Ca5Pt2Sn [I4/mcm] was studied in r²SCAN, where its formation energy equals -0.87 eV per atom.

MnAu9Pt2 [P4/mmm] was studied in r²SCAN, where its density of states within about 0.4 eV of the Fermi level equals 0.345 states/eV per atom, its spin polarisation near the Fermi level equals -9.65 % and its largest spin moment on one atom equals 4.260 μB.

C18H8N4O2 [C2/m] (pressure: 1.5 GPa) was studied in HSE06+D3, where its theoretical smallest direct gap equals 2.739 eV.

Within PET-OMAD-S (machine-learned potential), Hf3TaSn2 [P-3m1] (lattice parameters set to Ti3TaSn2 values) is found to have an elastic constant C44 of 48.47 GPa, a Poisson's ratio (Hill average) of 0.360, a longitudinal speed of sound in a polycrystal of 4.566 km/s, a transverse speed of sound in a polycrystal of 2.137 km/s and an elastic Debye temperature of 274.8 K.

InAlO3 [R3c] ((0001) plane strained biaxially by -1.5%, remaining dimensions unchanged) was studied in GW (G0W0@r2SCAN), where its theoretical smallest direct gap equals 4.750 eV.

Within HSE, Ba5Al6 [P-6m2] (remark: without LO-TO splitting) is found to have a highest zone-center phonon of 311 cm⁻¹.

Within PET-OMat-S (machine-learned potential), V2Cr3 [I4/mmm] is found to have a volume of 12.2 Å³ per atom.

Within HISS, Pd3Cu7 [C2/m] is found to have a theoretical band gap of 0.00 eV.

AlGaNAs [Pmm2] (Pmm2 configuration, 22% heteroatomic pairs) was studied in r²SCAN, where its volume equals 16.0 Å³ per atom.

Within HSE, Mg3Sn2S3Te2 [R3m] is found to have a theoretical smallest direct gap of 1.622 eV.

carbon disulfide (CS2) [Pbcn] was studied in r2SCAN+D3(BJ) (remark: doubtful), where its electron effective mass equals 1.38 electron masses.

Within r²SCAN, C4H7BrINTe2 [Cc] is found to have a hole mass (harmonic mean over directions) of 2.167 m_e.

Co3Pt2PdNi2 [Pmmm] was studied in EAM (force field), where its shear modulus (Hill average) equals 58.01 GPa, its Young's modulus (Hill average) equals 158.9 GPa, its Poisson's ratio (Hill average) equals 0.369, its longitudinal speed of sound in a polycrystal equals 4.579 km/s, its transverse speed of sound in a polycrystal equals 2.085 km/s and its elastic Debye temperature equals 303.1 K.

Within GGA-PBEsol, Y2NbVO8 [I-4m2] (+1% biaxial strain parallel to (110)) is found to have a volume of 13.8 Å³ per atom.

Hf3Zr3GeSi2 [P-62m] (lattice parameters set to Hf3Ti3GeSi2 values) was studied in r2SCAN+SOC, where its theoretical band gap equals 0.00 eV.

V2W2Mo3 [C2/m] (-0.75% biaxial strain parallel to (001)) was studied in GGA-PBEsol, where its volume equals 14.6 Å³ per atom.